formula  symmetry  case  functional  remark  E_surf [J m-2]
Mg8AuAl2 (001) surface  Immm  7.1 Å film  DFT-HSE06  doubtful: it includes the strain energy of another functional's geometry  0.80
Pd2Ni3GeSi3 (010) surface  Amm2  16.1 Å film  DFT-r2SCAN  doubtful: it includes the strain energy of another functional's geometry  1.56